With HSE06 (partly with r²SCAN force constants) + T-matrix, we obtain for a platinum dopant on a carbon site in 4H-silicon carbide (4H polytype, quasi-cubic (k) C site, charge +2) (remark: not checked against measurements; the defect's scattering is probably a little low; a weak resonance can come from the cell's size; from a small supercell, whose images affect the defect strongly) a phonon-scattering resonance frequency f_res of 2.5 THz.